Simulation summary

[r2SCAN-D4/SMD//B3LYP-D4] aqueous cleavage of the In-O bond of In(OH)2(H2O)-OIn(OH)2(H2O) (a cluster model of In2O3) by oxalic acid, 3 further explicit waters, etchant at 1 mol/L, a path on which the metal first binds the new group (remark: this method missed its lab check; includes the metal's uptake of water; the metal may hold too few waters; forms with a further bridge, which can be much lower, were left out): free energy of the product complex with respect to the isolated reactants at 25 °C = -124.6 kJ mol⁻¹